DFT results

Task: estimate the r2SCAN+rVV10 result for the etch step (*O)2SiF2 + HF(g) + H2O(g) → (*O)SiF3 + *OH + H2O(g) (HF breaking the Si-O back bond, with H2O as the proton's relay) on hydroxylated α-quartz SiO2(0001) with 9.7 geminal silanols per nm² (cell area 1.44 nm²) (remark: the saddle covers only a later part of the step).
Answer: zero-point correction to the activation barrier (from the adsorbed state) 0.05 eV and zero-point correction to the transition-state energy (relative to the separated reactants) 0.23 eV

Task: estimate the DFT (PBEsol) result for antipolar orthorhombic (Pbca) Hf0.5Zr0.5O2 with Mg on 3.12% of the cation sites and compensating vacancies on 1.56% of the O sites (clamped to the polar phase's (001) plane at 0% biaxial strain, in its own lowest orientation, one quasi-random Zr16Hf15MgO63 cell) (remark: not checked against measurements).
Answer: shortest edge of the pseudocubic cell 5.033 Å, middle edge of the pseudocubic cell 5.059 Å and longest edge of the pseudocubic cell 5.234 Å

Q: What does HSE06 hybrid DFT give for Mg_{Ga} in GaInZnO4 [R3m] (remark: a lower state may be missing; a charge may not be stable; the carriers may be the host's own; the host's gap may be too narrow; not checked against measurements)?
A: The transition level above valence band (+1/0) is 0.42 eV and the transition level below conduction band (+1/0) is 2.62 eV.

Task: estimate the HSE06 ΔSCF on r2SCAN+rVV10 geometries result for an O atom (in OH; bonded to H, and to Si of the surface; donating an H bond to O) of reacted H2O2 (split into 2 × OH (on Si)) on Si(100)-(2×1):H,OH with one of each on every dimer and all OH along the same edge of the row (areal coverage of 0.85 per square nanometer) (remark: not checked against measurements; other products may be lower).
Answer: core-level O 1s binding-energy shift (relative to O bonded to H and O in gaseous H2O2) -4.32 eV